DFT results

When the reaction Ge2H6(g) → GeH3* + GeH3* (dissociative adsorption; the two halves go to the two atoms of one dimer) at whichever two nearby dimer atoms give the lowest path (bare Ge and bare Ge) on clean strained-Ge (001) surface (2×1, +1.5% in-plane strain) (slab model with a 2.64 nm² lateral cell) is calculated with transition-state theory on r2SCAN+rVV10 (remark: this method missed its lab check on barriers; a lower path may exist), the log10 of the gas-surface reaction rate in s⁻¹ per free site at a reactant gas pressure of 1 Torr and 300 °C is 0.7, the log10 of the gas-surface reaction rate in s⁻¹ per free site at a reactant gas pressure of 1 Torr and 400 °C is 0.9, the log10 of the gas-surface reaction rate in s⁻¹ per free site at a reactant gas pressure of 1 Torr and 500 °C is 1.0, the lg(k/s⁻¹), adsorbed state → TS, at 300 °C is 6.7, the lg(k/s⁻¹), adsorbed state → TS, at 400 °C is 7.6 and the lg(k/s⁻¹), adsorbed state → TS, at 500 °C is 8.3.